First-principles data

BiAsO4 [I41/a], -1.5% biaxial strain in the (110) plane, other dimensions held by r2SCAN0 -> calculated smallest direct gap 5.678 eV
InNaSiO4 [I-4] by TASK -> calculated smallest direct gap 5.217 eV
HgHfS2 [R-3m] by hybrid DFT (HSE06) (remark: doubtful: it includes the strain energy of another functional's geometry) -> energy of formation -1.29 eV per atom
Cd2SiS4 [I-42m], uniaxial strain ε = +3% along [100] by DFT (r2SCAN) -> static permittivity 8.8
PtLuGe3 [I4mm], lattice fixed to that of LaPtGe3 by DFT (LDA) -> density of states within about 0.2 eV of the Fermi level 0.307 states/eV per atom
AlTa8 [I4/mmm] by EAM (force field) -> bulk modulus 166 GPa
CuPdHfSi2 [I-4m2] by DFT-PBEsol -> volume 14.6 Å³ per atom
AlInNa2S4 [I-4] by PBEsol+D3(BJ) (remark: doubtful: it relaxed to a cell whose proportions differ from the given one's by over 8%) -> volume 22.6 Å³ per atom
Be2GeTiP4 [I-4] by DFT (r2SCAN) -> volume 18.1 Å³ per atom
AlIn2P2As [P3m1], biaxial ε_∥ = -1.5%, (0001) plane by DFT-PBEsol -> lowest optical phonon at the zone centre (negative if imaginary) 45.81 cm⁻¹, mean lattice thermal conductivity at 300 K 30.65 W/(m K), lattice thermal conductivity across the c axis at 300 K 32.83 W/(m K), lattice thermal conductivity along the c axis at 300 K 26.27 W/(m K), mean lattice thermal conductivity at 300 K with a single isotope of each element 30.74 W/(m K)
GaSrCsCl6 [P312] by DFT (r2SCAN) -> mean electronic relative permittivity 2.414, long-wavelength refractive index (mean over directions) 1.554, birefringence (extraordinary less ordinary index) -0.061
Mg2PbSiSb4 [I-4], -0.8% biaxial strain in the (001) plane by PET-MAD-S 1.6+D3(BJ) (machine-learned potential) (remark: without LO-TO splitting) -> top optical phonon 330 cm⁻¹